DFT results

La5Ir2O12 (No. 12) / r2SCAN / ρ 7.20 g/cm³ / formation energy with respect to competing phases -24 meV atom⁻¹ / cohesive energy Ec 6.39 eV atom⁻¹
RbCu4Se3 (P4/mmm) / PBEsol / ρ 6.18 g/cm³ / formation energy with respect to competing phases 19 meV atom⁻¹ / electronic DOS g(EF) 0.36 per eV per atom
BiSb3Te6 (No. 6) / r2SCAN+rVV10 / ρ 6.65 g/cm³ / formation energy with respect to competing phases -4 meV atom⁻¹ / cohesive energy Ec 2.76 eV atom⁻¹
BaCr2O4 (No. 59) / r2SCAN / ρ 5.40 g/cm³ / formation energy with respect to competing phases -60 meV atom⁻¹ / cohesive energy Ec 5.54 eV atom⁻¹ [experimental value: BaCr2O4 (orthorhombic): density = 4.9 g/cm³]
ScInSe3 (No. 36) / r2SCAN+rVV10 / ρ 5.16 g/cm³ / formation energy with respect to competing phases 62 meV atom⁻¹ / cohesive energy Ec 4.26 eV atom⁻¹
2H-LiNbSe2 (No. 194) / r2SCAN+rVV10 / ρ 5.96 g/cm³ / formation energy with respect to competing phases -33 meV atom⁻¹ / cohesive energy Ec 4.70 eV atom⁻¹
Sc4Bi3Se (No. 166) / r2SCAN+rVV10 / ρ 7.34 g/cm³ / formation energy with respect to competing phases 31 meV atom⁻¹ / cohesive energy Ec 4.46 eV atom⁻¹ / electronic DOS g(EF) 0.28 per eV per atom
MnOsGe (C2/m) / r2SCAN / ρ 12.53 g/cm³ / formation energy with respect to competing phases 77 meV atom⁻¹ / cohesive energy Ec 5.11 eV atom⁻¹ / electronic DOS g(EF) 0.31 per eV per atom
SrPbTeO6 (No. 149) / r2SCAN / ρ 6.27 g/cm³ / formation energy with respect to competing phases -17 meV atom⁻¹ / cohesive energy Ec 4.31 eV atom⁻¹
KTbO2 (No. 166) / HSE06 / ρ 5.86 g/cm³ / formation energy with respect to competing phases -146 meV atom⁻¹ [experimental value: density = 5.79 g/cm³ (α-NaFeO2 type, powder, directly measured, not X-ray density)]
spinel magnesium chromite / r2SCAN+U / ρ 4.39 g/cm³ / formation energy with respect to competing phases -54 meV atom⁻¹ [experimental value: density = 4.43 g/cm³]
Al2GeS (I-42d) / r2SCAN / ρ 3.02 g/cm³ / formation energy with respect to competing phases 41 meV atom⁻¹ / cohesive energy Ec 4.01 eV atom⁻¹